Compound & Space group & System & Theory & Remark & Formation energy per atom relative to the parent bulk crystal at 0 K [eV/atom] & Excess energy normalized by the nominal surface area at 0 K [J m⁻²] \\
\hline
HfN & Fm-3m & freestanding 0.9-nm-thick (100)-oriented thin film, 4-layer slab & PBEsol on rescaled r2SCAN geometries & not checked against measurements & 0.283 & 1.80 \\
CTa & Fm-3m & freestanding 1.74-nm-thick (110)-oriented thin film, 11-layer slab & r2SCAN meta-GGA & not checked against measurements & 0.272 & 3.39 \\
ZrSi2 & Cmcm & free-standing 0.93 nm diameter [001] nanowire, 15 atoms per repeat, as Zr5Si10 & PBEsol on rescaled r2SCAN geometries & not checked against measurements; partly reconstructed from the ideal cut & 0.951 & 2.16 \\
Co & Fm-3m & free-standing 3 nm thick (111) film, 15 atomic layers & r2SCAN on rescaled PBEsol geometries & not checked against measurements & 0.106 & 2.38 \\